First-principles data

* ZrSi₂(010)/Si(001) contact with Ga dopant atoms on interfacial Si sites, sheet concentration of 1.69×10¹⁴ atoms/cm²: r2SCAN meta-GGA (remark: a lone dopant may differ; an idealized interface; this method failed its lab check) shift of the electron barrier (doped less clean) 0.04 eV
* Zr_Co at the B-type CoSi₂(111)/Si(111) interface, sheet concentration of 0.65×10¹⁴ atoms/cm²: r2SCAN meta-GGA (remark: another sort of site lies lower; an idealized interface; this method failed its lab check) shift of the electron barrier (doped less clean) -0.05 eV
* H interstitial at the TiSi(001)/Si(111) interface, sheet concentration of 0.49×10¹⁴ atoms/cm²: r2SCAN meta-GGA (remark: an idealized interface; this method failed its lab check) shift of the electron barrier (doped less clean) -0.01 eV
* Bi_Ge substitutional impurity at the NiGe(001)∥Ge(001) interface, sheet concentration of 1.03×10¹⁴ atoms/cm²: r2SCAN meta-GGA (remark: the Fermi level reaches a band edge; an idealized interface; this method failed its lab check) shift of the electron barrier (doped less clean) -0.01 eV